Computed values

Crystal & Symmetry & System & Functional & Remark & Result \\
\hline
WRuNi₂(100) slab & I4̄m2 & film thickness 7.4 Å & PET-OMat-S (machine-learned potential) & - & surface energy σ 2.8 J m-2 \\
ScNbPd₆ & P4/mmm & neutral niobium vacancy (V_Nb), supercell of 32 atoms & AM05 & - & DOS within ~0.4 eV of EF 0.557 states/eV per atom \\
AuCu₅Sn₅Bi & P1 & neutral copper vacancy (V_Cu) (site 3 of 5), 24-atom host supercell, chemical potentials taken from the elemental phases & r2SCAN & - & energy of formation 0.2 eV \\
MgCu₂SiTeS₃ & Pmn2₁ & - & r2SCAN & - & formation enthalpy -0.7 eV atom⁻¹ \\
Sr4Zn3Si & Pmm2 & Ga substituting for Zn (site 1 of 3), 1 in 12 & SCAN+rVV10 & doubtful: it includes the strain energy of another functional's geometry & substitution energy E_sub -0.5 eV \\
Mg₂NiCu₃ & R3̄m & neutral nickel-on-copper antisite (Ni_Cu), 24-atom host supercell, chemical potentials taken from the elemental phases & vdW-DF-cx & doubtful: it includes the strain energy of another functional's geometry & energy of formation 0.0 eV \\
Cs₄BeP₂(112̄0) slab & R3̄m & film thickness 9.0 Å & HLE17 & - & E_vac − E_CBM 1.9 eV \\
Ge₃Sb₂Se₂Te₄ & Cm & neutral germanium vacancy (V_Ge) (site 1 of 3), 33-atom host supercell, chemical potentials taken from the elemental phases & PET-OMat-S (machine-learned potential) & doubtful: it includes the strain energy of another functional's geometry & energy of formation 0.4 eV \\